Calculated properties

compound & space group & case & experimental value & functional & remark & result \\
\hline
CuPt2FeO4 & No. 12 & +3% biaxial strain in the (010) plane & - & PBE & - & unit cell dimension a 12.64 Å; unit-cell edge length b 2.759 Å; lattice parameter c 5.399 Å; volumetric mass density 10.26 g/cm3; mean nearest-neighbor separation 1.975 Å; minimum first-shell distance around Fe 1.921 Å \\
Sc2YInO6 & R3 & +1.5% biaxial strain in the (0001) plane, other dimensions held & - & GLLB-SC & - & computed direct band gap 6.277 eV \\
NaLiTa2O6 & No. 65 & - & - & SevenNet-l3i5 (machine-learned potential) & - & ΔE_f -2.63 eV atom⁻¹ \\
Al2B4N3As3 & No. 38 & - & - & r²SCAN+rVV10 & - & volumetric mass density 3.317 g/cm3; mean nearest-neighbor separation 1.697 Å; unit cell dimension a 6.940 Å; unit-cell edge length b 3.176 Å; lattice parameter c 16.54 Å; average distance from the As site to its first coordination shell 1.923 Å \\
Co2NiSi6 & I4/mmm & +1% biaxial strain in the (100) plane & - & PBE & - & DOS near E_F (about ±0.2 eV) 0.262 states/eV per atom; energy difference ΔE with respect to the unstrained lattice 2.482 meV per atom; avg. in-plane stress (+ = tension) 2.948 GPa \\
PtMoSe2Te2 & No. 156 & - & - & PBE+D3(BJ) & - & volumetric mass density 8.810 g/cm3; mean nearest-neighbor separation 2.604 Å; unit cell dimension a 3.464 Å; lattice parameter c 12.77 Å; average distance from the Pt site to its 6 nearest neighbors 2.628 Å \\
Ni4SiGe3 & No. 6 & - & - & PBEsol & - & DOS near E_F (about ±0.2 eV) 0.270 states/eV per atom \\
PZT 50/50 & No. 99 & - & - & r2SCAN & - & ΔE_f -2.66 eV atom⁻¹ \\
tin monoxide & No. 31 & +2.25% shear strain between [001] and [100] & unstrained SnO (P4/nmm): smallest direct gap = 2.27 eV & HSE06@PBE & - & computed direct band gap 2.555 eV \\
3C-SiC & F-43m & - & - & PBE & - & relative total energy (P3m1 phase taken as zero) -227.0 meV per atom \\
zinc-blende SiSn & - & - & - & GFN1-xTB (tight binding) & - & polycrystalline transverse sound velocity 2.339 km/s; elastic Debye temperature θ_D 258.9 K \\
TiIrBr6 & No. 15 & - & - & PBE+rVV10L & - & maximum site-projected spin moment 0.838 μB \\
rutile tantalum dioxide & No. 136 & at 6 GPa & - & PBEsol & - & DOS near E_F (about ±0.2 eV) 0.384 states/eV per atom \\
Se & P3121 & - & bulk modulus = 8.3 GPa (298 K) & LDA & - & bulk modulus 39 GPa \\
Mg7Ta & No. 225 & - & - & PBE & - & bulk modulus 53 GPa \\
H2ZrTeO6 & No. 148 & at 8 GPa & - & r2SCAN & doubtful & reciprocal of the direction-averaged inverse hole effective mass 1.095 m_e \\